crystal  case  theory  remark  molecular adsorption energy (negative if bound) [eV]
a-HfO<sub>2</sub> with a surface OH coverage of 6.7 per nm²  (cyclopentadienyl)tris(dimethylamido)hafnium adsorbed on a full inhibitor layer of 1,2,4-triazole (bound by triazole + OH* → C2H2N3* + H2O; 4.2 per nm²), 1.19 nm² surface unit cell  r2SCAN+rVV10  not checked against measurements; one patch of a glass that a learned potential made  -1.00
bare tungsten(110)  HfI4 adsorbed on a full inhibitor layer of butanethiol (bound by BuSH → C4H9S* + ½ H2; 6.1 per nm²), 1.48 nm² surface unit cell  rev-vdW-DF2//r2SCAN+rVV10  not checked against measurements  -0.40
bare Cu(111)  bis(ethylcyclopentadienyl)ruthenium adsorbed on a full inhibitor layer of thiophene (bound by thiophene → C4H3S* + ½ H2; 4.7 per nm²), 1.48 nm² cell  rev-vdW-DF2//r2SCAN+rVV10  not checked against measurements  -0.66
Ru(0001) precovered with one monolayer of H in threefold fcc hollows  tricarbonyl(2,3-dimethylbutadiene)ruthenium adsorbed, 1.01 nm² surface unit cell  rev-vdW-DF2//r2SCAN+rVV10  not checked against measurements  -0.55
clean (100)-oriented TiN surface  Mo(CO)6 adsorbed on a full inhibitor layer of methanethiol (bound by MeSH → CH3S* + ½ H2; 6.2 per nm²), less one molecule per cell,, 1.78 nm² surface unit cell  rev-vdW-DF2//r2SCAN+rVV10  not checked against measurements  -0.31
methylated amorphous SiO2 (a model of SiOCH), with 2.8 Si-CH3 and 1.4 OH per nm², carrying the product of O-H* + Mo(MeCp)(CO)2(NO) → O-Mo(CO)2(NO)* + MeCpH  H2 adsorbed, 1.45 nm² surface unit cell  ωB97M-V//r2SCAN+rVV10  not checked against measurements; one patch of a glass that a learned potential made; the slab may have a lower form  -0.06